Compound  Symmetry  System  Functional  Remark  Result  observed
(010) orthorhombic VRbO₃ surface  Pbcm, no. 57  5.7 Å film  DFT (r2SCAN)  -  CBM depth below vacuum 3.07 eV  -
CoTiRhSe4  Cm  (010) surface, 8.7 Å film  hybrid DFT (HSE06)  -  total magnetic moment per atom 0.29 Bohr magnetons per atom  -
(110) orthorhombic GaSc₃O surface  Cmcm, no. 63  6.4 Å film  r2SCAN+D3(BJ)-ATM  -  γ_surf 1.67 J/m2  -
CuInS2  R3m  (11-20) surface, 9.7 Å film  DFT-PBEsol  doubtful: the gap is so narrow that the bands may be crossed or inverted  calculated lowest direct band-gap energy E_dir 0.116 eV  bulk CuInS2 (chalcopyrite, I-42d): band gap = 1.5 eV (298 K)